According to r2SCAN+rVV10, tetrakis(dimethylamido)hafnium adsorbed on a full inhibitor layer of 3-hexyne (bound by hexyne + H* → C6H11*; 2.5 per nm²), less one molecule per cell, on amorphous HfO2 with 6.7 OH/nm² (cell footprint 1.19 nm²) (remark: one patch of a glass that a learned potential made) has a nearest-neighbour distance from the molecule's Hf to inhibitor H of 3.10 Å, a precursor Hf height relative to the top of the undisturbed layer (highest heavy atom) of -0.2 Å and a Bader charge of the adsorbate of 0.02 e.

According to r2SCAN+rVV10, tetraisopropoxohafnium adsorbed on a full inhibitor layer of butanethiol (bound by BuSH → C4H9S* + ½ H2; 5.7 per nm²) on bare ruthenium(0001) (cell footprint 1.57 nm²) has a nearest-neighbour distance from the molecule's Hf to inhibitor H of 3.42 Å, a precursor Hf height relative to the top of the undisturbed layer (highest heavy atom) of 3.2 Å and a Bader charge of the adsorbate of 0.01 e.